Simulation summary

| formula | symmetry | system | theory | remark | surface energy [J/m2] |
|---|---|---|---|---|---|
| AlBN2 | R3m | (11-20) surface, 8.6 Å film | revPBE | doubtful: it includes the strain energy of another functional's geometry | 0.95 |
| NbAs2 | C2/m | (100) surface, 8.1 Å film | PBE | doubtful: it includes the strain energy of another functional's geometry | 1.43 |
| ordered In0.6Al0.4P (11-20) | R3m | 4.0 Å film | PBE | doubtful: it includes the strain energy of another functional's geometry | 0.55 |
| PtSnTe4 (100) | C2/m | 16.4 Å film | PET-OMat-S (machine-learned potential) | - | -0.01 |
| AgTa (001) | P4/nmm | 18.1 Å film | r²SCAN | - | 4.10 |
| ordered Zr0.5Ti0.5N (11-20) | P-6m2 | 9.1 Å film | PW91 | doubtful: it includes the strain energy of another functional's geometry | 2.47 |
| rock-salt scandium monoantimonide (001) | Fm-3m | 11.8 Å film | RPBE | doubtful: it includes the strain energy of another functional's geometry | 0.40 |
| FeCo (10-10) | R-3m | 3.6 Å film | PBEsol | - | 2.76 |
| thortveitite-type scandium pyrosilicate (110) | - | 15.2 Å film | SevenNet-0+D3(BJ) (machine-learned potential) | - | 1.15 |
| ZrTiO4 | C2/m | (100) surface, 18.2 Å film | PBE | doubtful: it includes the strain energy of another functional's geometry | 0.83 |
| manganese(II) selenide (10-10) | P6_3/mmc | 6.5 Å film | MACE-MPA-0 (machine-learned potential) | not the ground state | 0.37 |
| BiIn2 (11-20) | P-6m2 | 13.6 Å film | r²SCAN | doubtful: it includes the strain energy of another functional's geometry | 0.28 |
| NbZrN2 (11-20) | P-6m2 | 7.6 Å film | PET-OMat-S (machine-learned potential) | - | 2.13 |
| PtNiGe2 | P21/m | (010) surface, 5.4 Å film | PBE | doubtful: it includes the strain energy of another functional's geometry | 1.29 |
| SnGeSeTe (010) | R3m | 6.3 Å film | MACE-MPA-0 (machine-learned potential) | - | 0.34 |
| MnP-type palladium monosilicide (001) | - | 12.4 Å film | PBE | - | 1.52 |